According to GGA-PBEsol, the (110) face of HfNbMnCo in F-43m, #216 (d_slab = 4.3 Å) has a D(E) averaged from about 0.2 eV below to about 0.2 eV above E_F of 1.197 states/eV per atom, a spin polarisation in the vicinity of the Fermi level of -19.16 % and a highest spin moment of any atom of 1.121 Bohr magnetons.
At the vdW-DF3-opt1 level, a (110)-cut slab of SrSc4Zn5 (thickness ≈ 7 Å, indices referred to the ordered cell, Ba substituted for the outermost Sr) shows a D(E) averaged from about 0.2 eV below to about 0.2 eV above E_F of 0.918 states/eV per atom.
At the GGA-PBEsol level, the (110) face of ZrCoNiSn in F-43m, #216 (d_slab = 6.6 Å) shows a D(E) averaged from about 0.2 eV below to about 0.2 eV above E_F of 0.793 states/eV per atom.
According to MS1, the (110) face of MgTiAu4 in P4/mmm, #123 (d_slab = 7.2 Å) has a D(E) averaged from about 0.2 eV below to about 0.2 eV above E_F of 0.679 states/eV per atom.
At the optB88-vdW level, the (001) face of TiPd2 in I4/mmm, #139 (d_slab = 17.2 Å) shows a D(E) averaged from about 0.2 eV below to about 0.2 eV above E_F of 0.867 states/eV per atom.
According to r2SCAN-L, an isolated sheet of Sc2PTe2 in R-3m, #166 (1-layer slab) has a D(E) averaged from about 0.2 eV below to about 0.2 eV above E_F of 0.497 states/eV per atom.
According to HSE, the (110) face of CoPtNi2 in P4mm, #99 (d_slab = 3.7 Å) has a D(E) averaged from about 0.2 eV below to about 0.2 eV above E_F of 0.253 states/eV per atom, a spin polarisation in the vicinity of the Fermi level of -14.17 % and a highest spin moment of any atom of 2.337 Bohr magnetons.
According to HSE12, the (11-20) surface of Zr2NiAsP in P63/mmc (5.7 Å film) has a D(E) averaged from about 0.2 eV below to about 0.2 eV above E_F of 0.359 states/eV per atom.
At the rMS-RPBEl level, Fe3Co2Pd in P4/mmm, #123 shows a D(E) averaged from about 0.2 eV below to about 0.2 eV above E_F of 0.569 states/eV per atom, a spin polarisation in the vicinity of the Fermi level of -53.77 % and a highest spin moment of any atom of 3.064 Bohr magnetons.
According to GGA-PBEsol, the (10-10) face of Ba2Pd6GaAs in R-3m, #166 (d_slab = 7.6 Å) has a D(E) averaged from about 0.2 eV below to about 0.2 eV above E_F of 0.296 states/eV per atom.
At the HSE level, the (100) surface of Nb5V in C2/m (19.4 Å film) shows a D(E) averaged from about 0.2 eV below to about 0.2 eV above E_F of 1.033 states/eV per atom.
According to GGA-PBEsol, the (11-20) face of ScAgSn in P-6m2, #187 (d_slab = 4.7 Å) has a D(E) averaged from about 0.2 eV below to about 0.2 eV above E_F of 1.050 states/eV per atom.
At the r²SCAN level, the (010) surface of TiCo3Al2 in Cmmm (18.3 Å film) shows a D(E) averaged from about 0.2 eV below to about 0.2 eV above E_F of 0.442 states/eV per atom, a spin polarisation in the vicinity of the Fermi level of 22.88 % and a highest spin moment of any atom of 0.798 Bohr magnetons.
At the r²SCAN level, the (100) face of YCu2Zn in Pnma, #62 (d_slab = 10.2 Å) shows a D(E) averaged from about 0.2 eV below to about 0.2 eV above E_F of 0.418 states/eV per atom.
At the r2SCAN+SOC level, the (100) face of Y2HfGa2 in P4/mbm, #127 (d_slab = 18.2 Å) shows a D(E) averaged from about 0.2 eV below to about 0.2 eV above E_F of 0.924 states/eV per atom.
According to HSE, the (111) face of L12 Mn3Sb (d_slab = 4.3 Å) has a D(E) averaged from about 0.2 eV below to about 0.2 eV above E_F of 0.374 states/eV per atom, a spin polarisation in the vicinity of the Fermi level of -77.21 % and a highest spin moment of any atom of 4.178 Bohr magnetons.
According to HSE, Sc4SnC2Se in P-6m2 has a D(E) averaged from about 0.2 eV below to about 0.2 eV above E_F of 0.172 states/eV per atom.
According to HSE, the (010) face of Nb2Co3Cu in Ama2, #40 (d_slab = 4.1 Å) has a D(E) averaged from about 0.2 eV below to about 0.2 eV above E_F of 0.395 states/eV per atom, a spin polarisation in the vicinity of the Fermi level of -5.21 % and a highest spin moment of any atom of 2.075 Bohr magnetons.
At the r²SCAN level, the (100) face of Ba2InTe4 in P21/m, #11 (d_slab = 7.8 Å) shows a D(E) averaged from about 0.2 eV below to about 0.2 eV above E_F of 0.098 states/eV per atom.
At the r²SCAN level, the (110) face of TiPdZn2 in F-43m, #216 (d_slab = 10.8 Å) shows a D(E) averaged from about 0.2 eV below to about 0.2 eV above E_F of 0.538 states/eV per atom.
According to r2SCAN-L, Ta4WC5 in C2/m has a D(E) averaged from about 0.2 eV below to about 0.2 eV above E_F of 0.331 states/eV per atom.
At the optB86b-vdW level, the (001) face of bct Sn in I4/mmm, #139 (d_slab = 6.7 Å) (remark: doubtful) shows a D(E) averaged from about 0.2 eV below to about 0.2 eV above E_F of 0.467 states/eV per atom.
At the LDA level, the (101) face of YCuBi2 in P4/nmm, #129 (d_slab = 8.1 Å) shows a D(E) averaged from about 0.2 eV below to about 0.2 eV above E_F of 0.257 states/eV per atom.
At the r²SCAN level, the (10-11) face of Ta10Ge7 in P-31m, #162 (d_slab = 8.4 Å) shows a D(E) averaged from about 0.2 eV below to about 0.2 eV above E_F of 0.444 states/eV per atom.
According to HSEsol, RbNaHgF6 in P312 (remark: doubtful: the cell's symmetry or starting geometry may have kept it from a lower structure) has a D(E) averaged from about 0.2 eV below to about 0.2 eV above E_F of 1.177 states/eV per atom.
At the GGA-PBEsol level, the (100) face of Hf2MoZn2 in Cmmm, #65 (d_slab = 7.3 Å) (remark: doubtful) shows a D(E) averaged from about 0.2 eV below to about 0.2 eV above E_F of 1.154 states/eV per atom.
According to LDA, the (100) face of UCuAs2 in P4/nmm, #129 (d_slab = 7.8 Å) has a D(E) averaged from about 0.2 eV below to about 0.2 eV above E_F of 1.966 states/eV per atom, a spin polarisation in the vicinity of the Fermi level of 83.90 % and a highest spin moment of any atom of 1.761 Bohr magnetons.
According to SOGGA, the (110) face of HfAuAg in P4/mmm, #123 (d_slab = 7.5 Å) has a D(E) averaged from about 0.2 eV below to about 0.2 eV above E_F of 0.626 states/eV per atom.
According to GGA-PBEsol, the (101) face of Ga8Sn in I4/mmm, #139 (d_slab = 8.0 Å) (remark: doubtful) has a D(E) averaged from about 0.2 eV below to about 0.2 eV above E_F of 0.444 states/eV per atom.
At the r²SCAN level, the (010) face of Zr2CoNi in P21/m, #11 (d_slab = 4.0 Å) shows a D(E) averaged from about 0.2 eV below to about 0.2 eV above E_F of 1.012 states/eV per atom.
At the r²SCAN level, the (110) face of PtNiSb4 in P2/m, #10 (d_slab = 9.5 Å) shows a D(E) averaged from about 0.2 eV below to about 0.2 eV above E_F of 0.319 states/eV per atom.
At the HSE level, Sc3As2Se in Immm, #71 shows a D(E) averaged from about 0.2 eV below to about 0.2 eV above E_F of 0.253 states/eV per atom.